Compound; Functional; Minimum atom–atom distance between film and substrate [Å]; Interface dipole [eV]
Ti2AlC(0001) [P63/mmc] deposited on Ca2Ga2O5(010) [Ima2], fit 2; r2SCAN+rVV10; 1.94; 1.20